Calculations on interstitial H in a stack of monoclinic HfO2(001) between TaN(001) electrodes (3.3 Å inside the electrode from interface 1, 7.5×10¹³ per cm²) with r²SCAN (remark: one site in one model) yield a length of the H atom's shortest bond, to Ta of 1.83 Å.